Computed values

Within GGA-PBE, orthorhombic Ag5InSn2 (space group Pmm2, #25) (pressure: 2 GPa) is found to have a longest In bond length in the first coordination shell of 3.220 Å and a dilatation ΔV/V of -2.777 %.
InAlAsSb (space group Pmm2) (+3.6% uniaxial strain along [001]) was studied in GGA-PBEsol, where its longest In bond length in the first coordination shell equals 2.790 Å and its average strain perpendicular to the loading direction equals -1.156 %.
In2GeSiO7 (space group Cm) (-2% biaxial strain in the (001) plane) was studied in GGA-PBEsol, where its longest In bond length in the first coordination shell equals 2.299 Å and its strain component in the direction normal to (001) equals 2.094 %.
monoclinic ordered InTe0.125S0.125Se0.75 (space group Cm, #8) ((100) plane strained biaxially by +1.6%) was studied in r2SCAN+D3(BJ), where its longest In bond length in the first coordination shell equals 2.815 Å.
Within GGA-PBEsol, monoclinic NiAuIn2 (space group P2/m, #10) ((100) plane strained biaxially by -1.5%) is found to have a longest In bond length in the first coordination shell of 2.980 Å and a strain component in the direction normal to (100) of 1.853 %.
In3GaP4 (space group Cm) (-0.5% uniaxial strain along [001]) was studied in r²SCAN, where its longest In bond length in the first coordination shell equals 2.572 Å and its average strain perpendicular to the loading direction equals 0.132 %.
Within GGA-PBEsol, monoclinic In3GaAl2N6 (space group Cm, #8) ((001) plane strained biaxially by +2.4%) is found to have a longest In bond length in the first coordination shell of 2.208 Å and a strain component in the direction normal to (001) of -2.046 %.
Within GGA-PBEsol, In5Te3S2 (space group I4/mmm) (remark: doubtful: the result may have an error that comes from the set-up or the analysis) is found to have a longest In bond length in the first coordination shell of 2.992 Å.